First-principles data

ordered PbS$_{0.5}$Se$_{0.5}$ [#123]
functional: DFT-PBEsol
volume: 27.0 Å³/atom